r²SCAN + T-matrix and Boltzmann transport run on 4H-SiC (space group P63mc), Li on C's site, 4H polytype, quasi-cubic (k) C site, charge +1, Li relaxed off the site, like an interstitial beside a vacancy, no free-carrier scattering, 1e20 defects/cm³, averaged over directions (remark: this method missed its lab check on dopants that give free carriers; the defect's scattering is probably a little low) finished: κL (300 K, defect IFC perturbation only) = 139 W/m-K